Computed values

TASK on r2SCAN+rVV10 geometries predicts that a shorted capacitor of wurtzite Al0.67Sc0.33N (0001) between Ti-ended TiN(111) electrodes (6 cation planes thick, ordered alloy with zigzag chains of the rarer cation, rock-salt TiN strained to fit the film, abrupt single-domain model) (remark: the same calculation in r2SCAN+rVV10 missed its lab check; the electrode is strained by up to 5.6%; the film is so thin that its interfaces distort its middle; includes any change in the interface's bonding) has a ΔΦB for electrons (P away from electrode − P toward electrode) of -1.48 eV.
LDA on r2SCAN+rVV10 geometries gives an orthorhombic (Pca2_1) Hf0.5Zr0.5O2(001) ferroelectric capacitor with W(110) electrodes at zero bias (8 cation planes thick, ordered alloy, bcc W strained to fit the film, abrupt single-domain model, polarization counted from cubic fluorite, with 1/6 O removed for each outermost cation at its top interface, at the top electrode) (remark: the same calculation in r2SCAN+rVV10 missed its lab check; includes any change in the interface's bonding) a ΔΦB for electrons (P away from electrode − P toward electrode) of -0.15 eV.
RPBE on r2SCAN+rVV10 geometries gives an MFM capacitor at 0 V (ferroelectric: tetragonal P4mm PbTiO3 (001), both electrodes: Pt (001)) (25 cation planes thick, ending in PbO, fcc Pt strained to fit the film, abrupt single-domain model) (remark: the same calculation in r2SCAN+rVV10 missed its lab check; includes any change in the interface's bonding) a ΔΦB for electrons (P away from electrode − P toward electrode) of 0.35 eV.
PBEsol on r2SCAN+rVV10 geometries gives an orthorhombic (Pca2_1) Hf0.5Zr0.5O2(001) ferroelectric capacitor with Mo(110) electrodes at zero bias (8 cation planes thick, ordered alloy, bcc Mo strained to fit the film, abrupt single-domain model, polarization counted from cubic fluorite, with 1/2 F added for each outermost cation at its top interface, at the top electrode) (remark: the same calculation in r2SCAN+rVV10 missed its lab check; includes any change in the interface's bonding) a ΔΦB for electrons (P away from electrode − P toward electrode) of -0.32 eV.
TASK on r2SCAN+rVV10 geometries gives a shorted capacitor of polar (Pca21) ZrO2 (001) between Mo-ended MoN(0001) electrodes (8 cation planes thick, NiAs-type MoN strained to fit the film, abrupt single-domain model, polarization counted from cubic fluorite) (remark: the same calculation in r2SCAN+rVV10 missed its lab check; the electrode is strained by up to 7.6%; includes any change in the interface's bonding) a ΔΦB for electrons (P away from electrode − P toward electrode) of -0.76 eV.
PBEsol on r2SCAN+rVV10 geometries predicts that a SrRuO3/t-PbTiO3 (P4mm)/SrRuO3 (001) junction with SrO-terminated electrodes at zero bias (short circuit) (17 cation planes thick, ending in TiO2, at -3% biaxial strain, cubic perovskite SrRuO3 strained to fit the film, abrupt single-domain model) (remark: the same calculation in r2SCAN+rVV10 missed its lab check; sensitive to spin; carriers spilled into the film in r2SCAN+rVV10, so barriers and fields reflect a pinned band edge, not the interface; includes any change in the interface's bonding) has a ΔΦB for electrons (P away from electrode − P toward electrode) of 2.37 eV.